Calculated properties

tetragonal Mg₂GeSiP₄ (space group I4̄) was studied in DFT (r2SCAN), where its crystallographic density D_x equals 2.644 g cm⁻³, its mean nearest-neighbour distance equals 2.335 Å, its lattice parameter a equals 5.744 Å, its cell length c equals 10.40 Å and its average distance from the P site to its 4 nearest neighbors equals 2.418 Å. Within DFT (r2SCAN), rhombohedral NbGaCl₆ (niobium gallium chloride) (space group R3̄) is found to have a crystallographic density D_x of 2.828 g cm⁻³, a mean nearest-neighbour distance of 2.443 Å, a lattice parameter a of 6.499 Å, a cell length c of 18.07 Å and a Cl-site bond distance averaged over the first neighbor shell of 2.370 Å. tetragonal TaNi₆Tl intermetallic (space group P4/mmm) was studied in DFT (r2SCAN), where its crystallographic density D_x equals 12.22 g cm⁻³, its mean nearest-neighbour distance equals 2.553 Å, its lattice parameter a equals 3.681 Å, its cell length c equals 7.396 Å and its average distance from the Tl site to its 12 nearest neighbors equals 2.656 Å. Within DFT (r2SCAN), rhombohedral SnHg₂ZnTe₄ (tin mercury zinc telluride) (space group R3m) is found to have a crystallographic density D_x of 6.309 g cm⁻³, a mean nearest-neighbour distance of 2.806 Å, a lattice parameter a of 4.545 Å, a cell length c of 48.37 Å and an average distance from the Sn site to its 4 nearest neighbors of 3.135 Å. orthorhombic Ca₃MgSe₄ (calcium magnesium selenide) (space group Imm2) was studied in DFT (r2SCAN), where its crystallographic density D_x equals 3.183 g cm⁻³, its mean nearest-neighbour distance equals 2.785 Å, its lattice parameter a equals 4.843 Å, its unit-cell parameter b equals 11.60 Å, its cell length c equals 8.554 Å and its mean bond length at the Mg site for 4-fold coordination equals 2.758 Å. Within r2SCAN+D3(BJ), monoclinic Hf₃TaS₆TeSe (space group Cm) is found to have a crystallographic density D_x of 6.677 g cm⁻³, a mean nearest-neighbour distance of 2.532 Å, a lattice parameter a of 12.31 Å, a unit-cell parameter b of 7.204 Å, a cell length c of 6.256 Å and a cell angle beta (conventional cell) of 90.31 deg. Within DFT (r2SCAN), rhombohedral AlRhF₆ (aluminum rhodium fluoride) (space group R3̄) is found to have a crystallographic density D_x of 4.555 g cm⁻³, a mean nearest-neighbour distance of 1.829 Å, a lattice parameter a of 4.851 Å, a cell length c of 13.09 Å, a mean bond length at the Rh site for 6-fold coordination of 1.981 Å and a mean bond length at the Al site for 6-fold coordination of 1.807 Å. trigonal Sr₂TeBrCl (space group P3m1) was studied in r2SCAN+D3(BJ), where its crystallographic density D_x equals 4.154 g cm⁻³, its mean nearest-neighbour distance equals 3.075 Å, its mean bond length at the Br site for 3-fold coordination equals 3.070 Å and its mean bond length at the Cl site for 3-fold coordination equals 2.948 Å.